Calculated properties

## Cs3GaGe2O7 (C2/c, No. 15)
r2SCAN results
density of states effective mass for electrons: 0.44 m_0
conduction band effective density of states Nc at 300 K: 7.2e+18 cm^-3
energy of the next conduction band above the lowest one: 1.76 eV
hole mass: 16 m_0
mdh*: 15 m_0
VB effective density of states at 300 K: 1.4e+21 cm^-3